DFT results

At the r2SCAN level, Ge12SiSn3 (R3m) ((0001) plane strained biaxially by -1.6%) shows a mean in-plane stress, positive in tension of -2.575 GPa.